Calculated properties

| Crystal | Symmetry | Case | Functional | Remark | Surface energy γ [J/m²] |
|---|---|---|---|---|---|
| MgNiO2 | R-3m | (11-20) surface, 4.5 Å film | PET-OMat-S (machine-learned potential) | - | 2.2 |
| Sn₄CuPd₃ (101̄0) | P3̄m1 | film thickness 7.1 Å | r2SCAN+D3(BJ)-ATM | - | 1.2 |
| Si₅C₂Ge₃ (100) | Imm2 | film thickness 5.2 Å | GGA-PBEsol | - | 1.1 |
| ilmenite-type zinc metastannate (101̄1) | - | film thickness 8.9 Å | PBE+D3(BJ) | - | 1.9 |
| Ga₂InAs₃ (010) | Imm2 | film thickness 12.5 Å | SevenNet-0 (machine-learned potential) | - | 0.5 |
| GeSi₂C₂Sn (010) | Cm | film thickness 6.9 Å | r²SCAN | doubtful: it includes the strain energy of another functional's geometry | 1.3 |
| HgCdMg₂Te₄ (010) | Cm | film thickness 11.7 Å | PET-OMat-S (machine-learned potential) | - | 0.2 |
| In₂PSb (112̄0) | R3m | film thickness 8.9 Å | GGA-PBE | - | 0.4 |
| NbW2 | Fmmm | (010) surface, 4.6 Å film | PET-OMat-S (machine-learned potential) | - | 2.8 |
| Sn4GeSeTe4 | R3m | (11-20) surface, 4.4 Å film | PET-OMAD-S (machine-learned potential) | - | 0.2 |
| MoZrCN (112̄0) | P3m1 | film thickness 7.5 Å | LDA | - | 3.0 |
| Al₂PdAg (110) | Fm3̄m | film thickness 4.4 Å | r²SCAN | doubtful: it includes the strain energy of another functional's geometry | 1.0 |